Simulation summary

Compound  Space group  Case  Theory  Remark  ¹¹⁵In isotropic hyperfine constant [MHz]  Anisotropic ¹¹⁵In hyperfine interaction constant b (A∥ = a + 2b) [MHz]
bixbyite In2O3  Ia-3  Ni on In's site, charge 0, spin 1/2, on the In site with 6 O at a mean 2.18 Å, about Ci symmetry, nucleus: In with 6 O at 2.11 to 2.25 Å, 3.79 Å from the atom with the most spin, mean of 2 alike  r2SCAN on HSE06 geometries  the isotropic part lacks core polarization  18.2  -0.24
InGaZnO4  P2/m  pair made of a N substitutional on O and a N substitutional on O (NO–NO), Ga and Zn ordered in rows, charge +3, spin 1/2, on the O site with 2 Ga and 2 Zn at a mean 1.99 Å and the O site with 1 Ga and 3 In at a mean 2.15 Å, about Cs symmetry, nucleus: In with 6 O at 2.10 to 2.40 Å and 1 N at 2.35 Å, 2.35 Å from the atom with the most spin  HSE06  the isotropic part lacks core polarization  114  18.9
zinc-blende InP  F-43m  O on P's site, charge 0, spin 1/2, about Td symmetry, nucleus: In with 4 P at 2.56 to 2.58 Å, 6.38 Å from the atom with the most spin, mean of 12 alike  HSE06  the isotropic part lacks core polarization  81.2  2.93